Calculated properties

| formula | symmetry | case | method | remark | result | observed |
|---|---|---|---|---|---|---|
| InGa2PAs2 | Imm2 | S substituting for As, 10% S | DFT-r2SCAN | - | a-axis lattice constant 4.068 Å; unit-cell parameter b 12.16 Å; c-axis lattice parameter 5.768 Å; average nearest-neighbor distance at the 4-coordinate dopant site 2.531 Å; change in average atomic volume 0.794 % | - |
| magnesium carbonate (MgCO3) | Pnma | (110) slab, 7.0 Å thick film | revTPSS | - | electron affinity χ 2.4 eV | - |
| willemite-II trisilicon tetranitride | - | - | DFT-PBEsol | - | a-axis lattice constant 6.455 Å; ρ 3.465 g cm⁻³; mean distance to the closest neighbouring atom 1.747 Å; mean Si–neighbor distance (4 nearest neighbors) 1.747 Å | Si3N4 (phase not stated): density = 3.184 g/cm³ |
| stannous oxide (SnO) | Pnma | nanosheet, 1-layer slab | rVV10 | - | mean distance to the closest neighbouring atom 2.163 Å; z_max − z_min of the atomic positions 2.695 Å; a-axis lattice constant 3.427 Å; unit-cell parameter b 3.886 Å | - |
| MnFeTe2 | P-4m2 | nanosheet, 1-layer slab | rev-vdW-DF2 | - | ΔEf 0.0 eV atom⁻¹ | - |
| KNaTe | Pnma | (001) surface, 18.8 Å film | DFT-PBE | - | ionization energy 3.6 eV | - |
| VGeSn | Fdd2 | - | DFT-r2SCAN | - | density of states within about 0.2 eV of the Fermi energy 0.290 states/eV per atom; spin polarisation in the vicinity of the Fermi level -6.17 %; maximum atom-resolved spin moment 1.060 Bohr magnetons | - |
| Ga3AlP4 | Amm2 | Pb on the Ga site (site 2 of 2), 1 out of 12 | DFT-PBE | - | theoretical largest Eg near the Fermi energy 0.754 eV; theoretical energy separation between the highest filled and lowest empty states 0.000 eV | - |
| TiAsTe | Immm | (100) surface, 7.1 Å film | DFT-PBEsol | - | mean distance to the closest neighbouring atom 2.611 Å; z_max − z_min of the slab's atomic positions 5.971 Å; minimum nearest-neighbour distance 2.548 Å | - |
| Li2PdO2 | Immm | N on the O site, 4.17% N substitution | DFT (LDA) | doubtful | theoretical largest Eg near the Fermi energy 0.579 eV | - |
| TiNb5C3N3 | Cm | O on the C site (site 2 of 3), 16.7% O substitution | DFT-r2SCAN | - | density of states within about 0.4 eV of the Fermi energy 0.341 states/eV per atom | - |
| HgZnS2 (11-20) surface | P3m1 | 6.0 Å thick film | HSE06@PBE | - | ionization energy 6.7 eV | - |
| Pb4Sb | P-1 | Al on the Pb site (next to 10 Pb and 2 Sb), 1 out of 28 | DFT-PBEsol | doubtful: the cells may differ in a second way, such as a distortion that only some of them made, so their differences needn't come from the stated change | density of states within about 0.4 eV of the Fermi energy 0.544 states/eV per atom | - |
| YLuB4C4 | P4/m | neutral vacant C site, periodic cell with 40 atoms | rev-vdW-DF2 | - | density of states within about 0.4 eV of the Fermi energy 0.175 states/eV per atom | - |
| GeSi2O6 | C2 | N on the O site (site 2 of 3), 16.7% N substitution | DFT-PBEsol | - | a-axis lattice constant 8.844 Å; unit-cell parameter b 4.878 Å; c-axis lattice parameter 5.502 Å; average nearest-neighbor distance at the 2-coordinate dopant site 1.767 Å; change in average atomic volume 1.073 % | - |
| AgGaSn2O6 | R3 | neutral native Sn interstitial, 40-atom simulation cell, with respect to the elemental phases | DFT-PBEsol | doubtful: it includes the strain energy of another functional's geometry | ΔEf 2.7 eV | - |